According to r2SCAN meta-GGA, PtCa6I10 (space group P-3m1) has a density of 4.15 g/cm³, an energy above competing phases of 51 meV/atom and a cohesive energy of 3.52 eV/atom.

At the DFT (PBE) level, Cu2Y (space group Imma) shows a density of 6.62 g/cm³, an energy above competing phases of -38 meV/atom, a cohesive energy of 4.02 eV/atom and a states at Fermi level of 0.62 per eV per atom.

According to r²SCAN+U+rVV10, VBr3 (space group P63/mcm) has a density of 4.26 g/cm³ and an energy above competing phases of 34 meV/atom. Measurements on VBr3 (R-3) find a density of 4.2 g/cm³ (293 K, pyknometry).

According to r2SCAN meta-GGA, Pd4EuCa2As4 (space group Pmmm) has a density of 7.11 g/cm³, an energy above competing phases of 2 meV/atom, a cohesive energy of 4.10 eV/atom and a states at Fermi level of 0.44 per eV per atom.

According to r2SCAN meta-GGA, M'-TaLuO4 has a density of 9.74 g/cm³, an energy above competing phases of -63 meV/atom and a cohesive energy of 7.43 eV/atom. When TaLuO4 (phase not stated) is measured, the density is 9.75 g/cm³.

At the r²SCAN+U level, MnBa2SiO6 (space group P21) shows a density of 5.13 g/cm³ and an energy above competing phases of 41 meV/atom.

According to r2SCAN meta-GGA, CoTcZr2 (space group Fm-3m) has a density of 8.25 g/cm³, an energy above competing phases of -12 meV/atom, a cohesive energy of 5.98 eV/atom and a states at Fermi level of 0.43 per eV per atom.

At the DFT (PBE) level, Sn2InCsS6 (space group P-31m) shows a density of 3.54 g/cm³, an energy above competing phases of -25 meV/atom and a cohesive energy of 3.43 eV/atom. In the lab, Sn2InCsS6 (trigonal) shows a density of 3.681 g/cm³ (calculated from X-ray cell).

According to r2SCAN meta-GGA, BaHSeI (space group C2/m) has a density of 3.99 g/cm³, an energy above competing phases of 12 meV/atom and a cohesive energy of 3.42 eV/atom.

At the r²SCAN+rVV10 level, Cu2Zn2Al4Te9 (space group P1) shows a density of 5.18 g/cm³, an energy above competing phases of 11 meV/atom and a cohesive energy of 3.36 eV/atom.

At the r²SCAN+rVV10 level, Tc2CdTe3 (space group I-4m2) shows a density of 6.73 g/cm³, an energy above competing phases of 664 meV/atom, a cohesive energy of 3.35 eV/atom and a states at Fermi level of 0.82 per eV per atom.

At the r²SCAN+U level, Mn3Cu3K2O12 (space group P2) shows a density of 3.78 g/cm³ and an energy above competing phases of 37 meV/atom.